Computed values

Crystal	Space group	Method	Calculated minimum direct band gap [eV]
zinc-blende HfC	F-43m	r2SCAN0	1.843
hafnium zirconium titanium oxide HfZrTi<sub>2</sub>O<sub>8</sub>	No. 21	PW91	2.244